Mo13V2 (space group P-1), (100) surface plane, 10.2 Å thick; BLYP; work function: 3.27 eV
KNaGe2As2, (11-20) film, about 8 Å thick, with In for the outermost Na; DFT-PBEsol; electron affinity (EA): 2.82 eV
S2Se4Sn3, freestanding sheet; DFT-PBEsol; calculated band gap: 0.83 eV
Ir3Zn (space group P-6m2), (11-20) surface, 4.1 Å film; DFT (r2SCAN); work function: 4.72 eV
N3Ti4 (space group I4/mmm); AM05; enthalpy of formation: -1.85 eV/atom
As4Nb5Pd4, thin (110)-oriented layer, thickness ~7 Å, Pt replacing the outermost Pd atoms; hybrid DFT (HSE06); density of states within about 0.2 eV of the Fermi energy: 0.347 states/eV per atom
S2TeTl2 (space group Cmc21), (110) surface plane, 11.9 Å thick; hybrid DFT (HSE06); calculated smallest valence-to-conduction band gap at the same k-point: 1.787 eV
BaLaSb (space group I4/mmm), neutral nitrogen interstitial, cell size N_atoms = 30; hybrid DFT (HSE06); density of states within about 0.4 eV of the Fermi energy: 0.853 states/eV per atom
Pd2Si (space group P31m), gallium on the palladium site (11-fold site), 1/18 substitution; MACE-MPA-0 (machine-learned potential); substitution energy: 1.14 eV
Sc9ZrAl2 (space group P4/mmm), Cd substituting for Al, 1 in 4; DFT (r2SCAN); density of states within about 0.4 eV of the Fermi energy: 1.248 states/eV per atom
Al2InSb3 (space group Cmc21); DFT (r2SCAN); bulk modulus B: 52 GPa
MoV6 (space group C2/m), (100) surface plane, 8.9 Å thick; hybrid DFT (HSE06); density of states within about 0.2 eV of the Fermi energy: 0.817 states/eV per atom